DFT results

SmRh2Ge2 in I4/mmm by r2SCAN -> compression modulus 141 GPa
Sc2CsCl7 in No. 11 by r²SCAN+rVV10 -> compression modulus 17 GPa
MoTe in P63/m by r2SCAN -> compression modulus 19 GPa
TiGeO4 in No. 113 by r2SCAN -> compression modulus 243 GPa
Ni2Mg3La3 in No. 12 by r2SCAN -> compression modulus 46 GPa
PbSr4O6 in No. 167 by r2SCAN -> compression modulus 89 GPa
VAcO4 in No. 88 by r2SCAN -> compression modulus 125 GPa
V3KO7 in No. 12 by r²SCAN+U -> compression modulus 71 GPa
V5Sn3Li4O16 in No. 1 by r²SCAN+U+rVV10 -> compression modulus 146 GPa
RhPS in P213 by r²SCAN+rVV10 -> compression modulus 179 GPa
LiK2BO3 in No. 5 by r2SCAN -> compression modulus 49 GPa
Ca2P2S6 in No. 14 by r2SCAN -> compression modulus 37 GPa
Ni2Ta4C in No. 227 by r2SCAN -> compression modulus 244 GPa
ordered CdSe0.875S0.125 in No. 216 by r²SCAN+rVV10 -> compression modulus 55 GPa
Sn3Pd2 in No. 194 by r2SCAN -> compression modulus 100 GPa
Heusler Co2FeGe in Fm-3m by PBEsol -> compression modulus 208 GPa
SrTe2 in No. 205 by r²SCAN+U+rVV10 -> compression modulus 29 GPa
Ga2Co5Fe in No. 123 by r2SCAN -> compression modulus 189 GPa
L12 Fe3Ga in Pm-3m by r2SCAN -> compression modulus 175 GPa
gahnite (Al2ZnO4) by r2SCAN -> compression modulus 213 GPa; vs expt.: bulk modulus 204 GPa (spinel, powder, 298 K, isothermal, third-order Birch-Murnaghan fit, high-pressure X-ray diffraction)
Sc5S2 in No. 15 by r2SCAN -> compression modulus 76 GPa
Na4CuO3 in Cc by r²SCAN+U -> compression modulus 52 GPa
Ti5Si2C3 in No. 166 by r2SCAN -> compression modulus 185 GPa
BaSi7P10 in No. 1 by r2SCAN -> compression modulus 59 GPa
Ir6Ca2B in No. 225 by r2SCAN -> compression modulus 215 GPa
Ir5Co in No. 65 by r2SCAN -> compression modulus 336 GPa
Ca3CoNb2O9 in P21/c by r²SCAN+U -> compression modulus 158 GPa
Ga4RuCo3 in No. 47 by r2SCAN -> compression modulus 179 GPa
BiPtLi in No. 216 by r2SCAN -> compression modulus 78 GPa
chalcopyrite CdSiAs2 by r²SCAN+rVV10 -> compression modulus 71 GPa
MnC4N4H20Te2 in P-1 by r²SCAN+rVV10 -> compression modulus 14 GPa
gamma-AlTi by r2SCAN -> compression modulus 114 GPa; vs expt.: AlTi (γ, P4/mmm): bulk modulus 111 GPa